Computed values

compound	space group	method	DOS within ~0.4 eV of E$_{F}$ [states/eV per atom]	spin polarisation near the Fermi level [%]	maximum phonon frequency at Γ (simulation cell) [1/cm]	largest atomic spin magnetic moment [μB]
MnV3Se8	P-3m1	r2SCAN+rVV10	0.444	73.05	294.1	3.369